Simulation summary

ZrMo3C2N2 [C2/m], (010) surface, 7.4 Å film by PBEsol => work function 3.7 eV
tetragonal Al5 Ni4 Rh1 [P4/mmm] by MACE-MPA-0 (machine-learned potential) => formation energy -0.7 eV/atom
rhombohedral C5 Cr2 Hf2 W1 [R-3m], vanadium-on-W substitution, 1 in every 4 substituted by r²SCAN => substitution energy -1.1 eV
tetragonal Ba1 Pt4 Si4(100) slab [I4/m], 16.9 Å thick by r2SCAN+SOC (remark: doubtful: it includes the strain energy of another functional's geometry) => surface energy 1.3 J/m2
rhombohedral La1 Rb1 Se2(11-20) slab [R-3m], 13.2 Å thick by optB88-vdW => ionization potential 4.2 eV
rhombohedral ordered Mg<sub>0.5</sub>Cd<sub>0.5</sub>Te [R3m], Ga-on-Mg substitution (site 1 of 2), 1 in every 8 substituted by TM (remark: doubtful: it includes the strain energy of another functional's geometry) => substitution energy 2.0 eV
trigonal Ba1 Bi1 O6 Rh1 [P312] by r²SCAN => calculated widest gap near the Fermi level 1.146 eV, calculated gap between filled and empty levels 0.084 eV
SrIn2N2 [P63/mmc] by HSE06 => calculated band gap 1.1 eV